DFT results

Pd4Pt5(010) surface (space group Immm), 4.1 Å thick film; PBEsol; DOS within ~0.2 eV of E_F: 2.743 states/eV per atom
B27 FeB(001) surface, 4.0 Å thick film; LDA; DOS within ~0.2 eV of E_F: 0.469 states/eV per atom; spin polarisation in the vicinity of the Fermi level: -36.12 %; maximum local spin moment: 2.375 Bohr magnetons
PdBaSb2 (space group Cmcm); HSE06 (remark: doubtful); DOS within ~0.2 eV of E_F: 0.251 states/eV per atom
CuAg2Co2 (space group R3m); vdW-DF-C09; DOS within ~0.2 eV of E_F: 1.022 states/eV per atom; spin polarisation in the vicinity of the Fermi level: -69.51 %; maximum local spin moment: 1.719 Bohr magnetons
Zr4Co (space group Ibam); LDA; DOS within ~0.2 eV of E_F: 1.389 states/eV per atom
InPtMg, slab model of the (100) surface, thickness ~14 Å, Al replacing the outermost In atoms; PBEsol; DOS within ~0.2 eV of E_F: 0.265 states/eV per atom
LaScGa2 (space group Fm-3m), (110) surface, 10.0 Å film; r²SCAN; DOS within ~0.2 eV of E_F: 0.776 states/eV per atom
Co2Fe8Si(100) surface (space group C2/m), 6.9 Å thick film; r²SCAN; DOS within ~0.2 eV of E_F: 0.628 states/eV per atom; spin polarisation in the vicinity of the Fermi level: -42.29 %; maximum local spin moment: 2.929 Bohr magnetons
rutile MoO2 (space group P42/mnm), (101) surface, 10.4 Å film; r²SCAN; DOS within ~0.2 eV of E_F: 0.188 states/eV per atom; spin polarisation in the vicinity of the Fermi level: 100 %
NbIrCo (space group P63/mmc), (10-10) surface, 10.9 Å film; MS-PBEl; DOS within ~0.2 eV of E_F: 0.707 states/eV per atom
Nb4Ti(001) surface (space group C2/m), 8.3 Å thick film; HSE06; DOS within ~0.2 eV of E_F: 0.983 states/eV per atom
PdIrLa2 (space group P4/mmm); PBEsol; DOS within ~0.2 eV of E_F: 0.609 states/eV per atom; ⟨v_F⟩: 5.092 10⁵ m/s; G_VRH: 19.57 GPa; Young's modulus (Voigt–Reuss–Hill average): 54.84 GPa; C11: 130.9 GPa; C12: 74.97 GPa
CuAuPt2(11-20) surface (space group R-3m), 12.4 Å thick film; HSE06 (remark: doubtful); DOS within ~0.2 eV of E_F: 0.460 states/eV per atom
ZrSc4N5 (space group Immm); HSE12s; DOS within ~0.2 eV of E_F: 0.124 states/eV per atom
Sc5GeS4(100) surface (space group I4/m), 8.2 Å thick film; PBEsol; DOS within ~0.2 eV of E_F: 0.436 states/eV per atom
ZnCo2Si, slab model of the (110) surface, approximately 11 Å thick, indexed in the ordered unit cell, with Ir on the outermost Co sites; HSEsol; DOS within ~0.2 eV of E_F: 0.307 states/eV per atom
ZnSrLiF6(11-20) surface (space group P312), 5.1 Å thick film; r²SCAN; DOS within ~0.2 eV of E_F: 1.023 states/eV per atom
Ga2Pt2Ca(100) surface (space group I4/mmm), 8.2 Å thick film; MS-B86bl; DOS within ~0.2 eV of E_F: 0.412 states/eV per atom
CuWTa2(110) surface (space group P4/mmm), 6.9 Å thick film; PBEsol; DOS within ~0.2 eV of E_F: 0.839 states/eV per atom
Pt4Rh (space group I4/m); r²SCAN; DOS within ~0.2 eV of E_F: 1.801 states/eV per atom
Sc4SiPS2 (space group I-4m2); LDA; DOS within ~0.2 eV of E_F: 0.249 states/eV per atom
Sn3Pt2Sc3(10-10) surface (space group P-62m), 12.8 Å thick film; PBEsol; DOS within ~0.2 eV of E_F: 0.509 states/eV per atom
Sc6PtTe2 (space group P-62m), (10-10) surface, 6.7 Å film; HSE12; DOS within ~0.2 eV of E_F: 0.565 states/eV per atom
Zn2Ir3(10-11) surface (space group R-3m), 9.4 Å thick film; LDA; DOS within ~0.2 eV of E_F: 0.918 states/eV per atom